crystal; space group; system; theory; remark; result
A15 Mo3Al; Pm-3n; r2SCAN structure; LAK; -; "ballistic conductance per unit area across the (001) plane 0.581 ×10¹⁵ S/m²; ballistic conductance per unit area across the (110) plane 0.507 ×10¹⁵ S/m²; ballistic conductance per unit area across the (111) plane 0.519 ×10¹⁵ S/m²"
α′-Ag3In; Pm-3m; -; TASK; not checked against measurements; "ballistic conductance per unit area across the (001) plane 0.796 ×10¹⁵ S/m²; ballistic conductance per unit area across the (110) plane 0.849 ×10¹⁵ S/m²; ballistic conductance per unit area across the (111) plane 0.838 ×10¹⁵ S/m²; average Sharvin conductance per unit area over all plane orientations 0.827 ×10¹⁵ S/m²"
orthorhombic Ba2Cu3P4; Ibam; r2SCAN-optimized geometry with lattice parameters c < a < b; hybrid DFT (HSE06); -; ballistic conductance per unit area across the (111) plane 0.261 ×10¹⁵ S/m²
orthorhombic osmium diboride; -; r2SCAN-optimized geometry with lattice parameters a < c < b; DFT-PBEsol; -; "ballistic conductance per unit area across the (001) plane 0.456 ×10¹⁵ S/m²; ballistic conductance per unit area across the (100) plane 0.456 ×10¹⁵ S/m²; ballistic conductance per unit area across the (010) plane 0.551 ×10¹⁵ S/m²; ballistic conductance per unit area across the (110) plane 0.469 ×10¹⁵ S/m²; ballistic conductance per unit area across the (101) plane 0.470 ×10¹⁵ S/m²; ballistic conductance per unit area across the (011) plane 0.510 ×10¹⁵ S/m²"
hexagonal barium titanium trisulfide; P63/mmc; geometry optimized at the r²SCAN level; DFT (r2SCAN); "its Fermi surface is small, so slight doping could change this greatly; it has a gap, or nearly one, in some functional, so may be no metal"; "ballistic conductance per unit area across the (0001) plane 0.0191 ×10¹⁵ S/m²; ballistic conductance per unit area across the (10-10) plane 0.0178 ×10¹⁵ S/m²; ballistic conductance per unit area across the (11-20) plane 0.0180 ×10¹⁵ S/m²; ballistic conductance per unit area across the (10-11) plane 0.0177 ×10¹⁵ S/m²"
half-Heusler MgNiBi; -; geometry optimized at the r²SCAN level; DFT-PBEsol; -; "ballistic conductance per unit area across the (001) plane 0.654 ×10¹⁵ S/m²; ballistic conductance per unit area across the (110) plane 0.646 ×10¹⁵ S/m²; ballistic conductance per unit area across the (111) plane 0.670 ×10¹⁵ S/m²"
Ba3Ir4Ge16; I4/mmm; r2SCAN structure; LAK; -; "ballistic conductance per unit area across the (001) plane 0.265 ×10¹⁵ S/m²; ballistic conductance per unit area across the (100) plane 0.329 ×10¹⁵ S/m²; ballistic conductance per unit area across the (110) plane 0.327 ×10¹⁵ S/m²; ballistic conductance per unit area across the (101) plane 0.328 ×10¹⁵ S/m²; ballistic conductance per unit area across the (111) plane 0.326 ×10¹⁵ S/m²"
Ca2MgPd2; Immm; -; DFT-PBEsol; not checked against measurements; "ballistic conductance per unit area across the (111) plane 0.555 ×10¹⁵ S/m²; average Sharvin conductance per unit area over all plane orientations 0.525 ×10¹⁵ S/m²"